GeSiN2O (Cm), +1% biaxial strain in the (001) plane by HSE06+BSE -> EB of the lowest-lying direct exciton 0.512 eV, EX (lowest bright state) 4.884 eV, refractive index n at 589 nm with electron-hole interaction 1.999
BaPb2F6 (Immm, no. 71), at p = 7.5 GPa by HSE06+BSE -> EB of the lowest-lying direct exciton 1.000 eV, EX (lowest bright state) 5.232 eV, refractive index n at 589 nm with electron-hole interaction 1.907
GeCl3 (R-3, no. 148) by HSE06+BSE -> EB of the lowest-lying direct exciton 1.733 eV, EX (lowest bright state) 3.199 eV, refractive index n at 589 nm with electron-hole interaction 1.819
ilmenite-type sodium manganese trichloride by HSE06+BSE -> EB of the lowest-lying direct exciton 1.050 eV, EX (lowest bright state) 4.929 eV, refractive index n at 589 nm with electron-hole interaction 1.743